amorphous Ga-Zn-O with Ga:Zn = 1:1, O atom (bonded to 4 Zn at 1.90 to 1.98 Å), undefected host, quenched structure no. 4 / r2SCAN with semicore states (remark: such values missed their lab check; a learned potential made the glass) / ¹⁷O quadrupole coupling C_Q (eQV_zz/h) -1.34 MHz
amorphous indium gallium zinc oxide with an atomic ratio of In:Ga:Zn = 3:1:1, O atom (bonded to 1 In and 2 Ga at 1.88 to 2.15 Å), undefected host, quenched structure no. 6 / r2SCAN with semicore states (remark: such values missed their lab check; a learned potential made the glass; the sign means little, as η is near 1) / ¹⁷O quadrupole coupling C_Q (eQV_zz/h) 4.74 MHz
amorphous In-Ga-Zn oxide (In:Ga:Zn = 1:3:6), O atom (bonded to 1 Ga and 2 Zn; 2.86 Å from the defect) at two interstitial H from a split H2 (charge 0; as one H on metal and a hydroxyl; the metals nearest to either H are Zn at 1.7 Å, Zn at 1.8 Å, Ga at 2.3 Å, Zn at 2.5 Å and In at 2.7 Å) / LAK on r2SCAN geometries (remark: such values missed their lab check; a learned potential made the glass) / ¹⁷O quadrupole coupling C_Q (eQV_zz/h) 4.74 MHz
amorphous In-Zn-O with In:Zn = 1:2, O atom (bonded to 3 In and 1 Zn; 3.10 Å from the defect) at an O vacancy holding one H (charge -1; as H on metal; the missing O was bonded to 4 Zn; nearest metals Zn at 1.8 Å, Zn at 1.8 Å, Zn at 2.0 Å, Zn at 2.1 Å and Zn at 2.9 Å) / LAK on r2SCAN geometries (remark: such values missed their lab check; a learned potential made the glass; it may ionize in a larger cell; metals trap two of the electrons, and in HSE06 such forms are almost never as stable as charge +1) / ¹⁷O quadrupole coupling C_Q (eQV_zz/h) 1.56 MHz
amorphous indium gallium zinc oxide with an atomic ratio of In:Ga:Zn = 1:3:2, O atom (bonded to 1 In, 2 Ga and 1 Zn; to 2 In and 1 Zn without the defect; 2.91 Å from the defect) at interstitial H (charge -1; as a hydroxyl; nearest metals Ga at 2.4 Å, Zn at 2.5 Å, In at 2.6 Å, Zn at 2.8 Å and Zn at 2.8 Å) / r2SCAN meta-GGA (remark: such values missed their lab check; a learned potential made the glass; metals trap two of the electrons, and in HSE06 such forms are almost never as stable as charge +1) / ¹⁷O quadrupole coupling C_Q (eQV_zz/h) 3.47 MHz / EFG asymmetry parameter η 0.61
amorphous indium gallium zinc oxide with an atomic ratio of In:Ga:Zn = 3:2:1, O atom (bonded to 2 In and 1 Zn; to 2 In, 1 Ga and 1 Zn without the defect; 3.29 Å from the defect) at interstitial H (charge -1; as a hydroxyl; nearest metals Ga at 2.5 Å, In at 2.6 Å, Zn at 2.6 Å, Zn at 3.0 Å and In at 3.1 Å) / r2SCAN meta-GGA (remark: such values missed their lab check; a learned potential made the glass; it may ionize in a larger cell; metals trap two of the electrons, and in HSE06 such forms are almost never as stable as charge +1; includes a lasting rearrangement of the glass) / ¹⁷O quadrupole coupling C_Q (eQV_zz/h) 3.55 MHz / EFG asymmetry parameter η 0.23
amorphous In-Ga-O with In:Ga = 1:1, O atom (bonded to 2 In and 1 Ga; 2.96 Å from the defect) (the higher in coupling of 2 such) at interstitial H (charge -1; as H on metal; nearest metals In at 1.8 Å, In at 2.0 Å, Ga at 3.1 Å, Ga at 3.5 Å and Ga at 3.7 Å) / r2SCAN meta-GGA (remark: such values missed their lab check; a learned potential made the glass; usually not the lowest form at this charge) / ¹⁷O quadrupole coupling C_Q (eQV_zz/h) 4.71 MHz / EFG asymmetry parameter η 0.70
amorphous In-Ga oxide (In:Ga = 1:5), O atom (bonded to 3 Ga; 3.40 Å from the defect) at an O vacancy (charge 0; the missing O was bonded to 3 Ga; nearest metals Ga at 1.4 Å, Ga at 1.7 Å, Ga at 2.1 Å, Ga at 3.1 Å and Ga at 3.6 Å) / LAK on r2SCAN geometries (remark: such values missed their lab check; a learned potential made the glass) / ¹⁷O quadrupole coupling C_Q (eQV_zz/h) 5.34 MHz
amorphous Ga2O3, O atom (bonded to 3 Ga; 3.04 Å from the defect) at an O vacancy (charge +2; the missing O was bonded to 3 Ga; nearest metals Ga at 1.9 Å, Ga at 2.1 Å, Ga at 2.4 Å, Ga at 3.5 Å and Ga at 3.5 Å) / r2SCAN meta-GGA (remark: such values missed their lab check; a learned potential made the glass) / ¹⁷O quadrupole coupling C_Q (eQV_zz/h) 4.47 MHz / EFG asymmetry parameter η 0.67
amorphous In-Ga-Zn oxide (In:Ga:Zn = 10:1:1), O atom (bonded to 2 In and 2 Zn; 3.07 Å from the defect) at an O vacancy with one H 3.6 Å away (charge -1; as H on metal; the missing O was bonded to 3 In and 1 Zn; the metals nearest to the vacant site are In at 1.7 Å, In at 2.0 Å, In at 2.3 Å, In at 3.5 Å and In at 3.9 Å) / r2SCAN meta-GGA (remark: such values missed their lab check; a learned potential made the glass; it may ionize in a larger cell; metals trap two of the electrons, and in HSE06 such forms are almost never as stable as charge +1) / ¹⁷O quadrupole coupling C_Q (eQV_zz/h) 1.09 MHz / EFG asymmetry parameter η 0.82
amorphous In-Zn-O with In:Zn = 5:1, O atom (bonded to 4 In; 3.03 Å from the defect) at an O vacancy (charge +2; the missing O was bonded to 4 In; nearest metals In at 2.4 Å, In at 2.4 Å, In at 2.5 Å, In at 2.6 Å and Zn at 3.7 Å) / r2SCAN meta-GGA (remark: such values missed their lab check; a learned potential made the glass) / ¹⁷O quadrupole coupling C_Q (eQV_zz/h) 3.24 MHz / EFG asymmetry parameter η 0.68
amorphous Ga-Zn-O with Ga:Zn = 1:5, O atom (bonded to 1 Ga and 2 Zn at 1.82 to 2.05 Å), undefected host, quenched structure no. 5 / LAK on r2SCAN geometries (remark: such values missed their lab check; a learned potential made the glass) / ¹⁷O quadrupole coupling C_Q (eQV_zz/h) 5.11 MHz
amorphous In-Zn-O with In:Zn = 1:1, O atom (bonded to 2 In and 2 Zn; 2.89 Å from the defect) at an O vacancy (charge 0; the missing O was bonded to 1 In and 2 Zn; nearest metals Zn at 1.4 Å, Zn at 1.7 Å, In at 1.9 Å, Zn at 3.4 Å and Zn at 3.5 Å) / HSE06 on r2SCAN geometries (remark: such values missed their lab check; a learned potential made the glass; the sign means little, as η is near 1) / ¹⁷O quadrupole coupling C_Q (eQV_zz/h) 1.25 MHz
amorphous In-Ga-O with In:Ga = 3:1, O atom (bonded to 3 In and 1 Ga; 3.87 Å from the defect) at interstitial H (charge -1; as a hydroxyl; nearest metals In at 2.6 Å, In at 2.6 Å, In at 2.9 Å, In at 3.2 Å and In at 3.5 Å) / HSE06 on r2SCAN geometries (remark: such values missed their lab check; a learned potential made the glass; metals trap two of the electrons, and in HSE06 such forms are almost never as stable as charge +1) / ¹⁷O quadrupole coupling C_Q (eQV_zz/h) 2.48 MHz
amorphous indium gallium zinc oxide with an atomic ratio of In:Ga:Zn = 4:2:3, O atom (bonded to 3 In; 2.53 Å from the defect) at an O vacancy holding two H (charge 0; as two H on metals; the missing O was bonded to 1 In, 1 Ga and 2 Zn; nearest metals Ga at 1.6 Å, Zn at 1.9 Å, In at 2.5 Å, Zn at 2.7 Å and Zn at 3.4 Å) / r2SCAN meta-GGA (remark: such values missed their lab check; a learned potential made the glass; the sign means little, as η is near 1) / ¹⁷O quadrupole coupling C_Q (eQV_zz/h) -4.14 MHz / EFG asymmetry parameter η 0.98
amorphous Ga-Zn-O with Ga:Zn = 2:1, O atom (bonded to 3 Ga; 3.69 Å from the defect) at interstitial H (charge +1; as a hydroxyl; nearest metals Zn at 2.3 Å, Ga at 2.4 Å, Zn at 2.8 Å, Ga at 3.0 Å and Ga at 3.1 Å) / LAK on r2SCAN geometries (remark: such values missed their lab check; a learned potential made the glass) / ¹⁷O quadrupole coupling C_Q (eQV_zz/h) 5.45 MHz